AcZn2VN4 (I-42m), (100) surface, 10.7 Å film by r2SCAN meta-GGA -> surface energy 1.34 J/m²
palladium gold antimonide PdAuSb$_{2}$ (No. 164), (10$\bar{1}$0) facet, d$_{slab}$ = 3.7 Å by DFT (PBEsol) -> surface energy 0.52 J/m²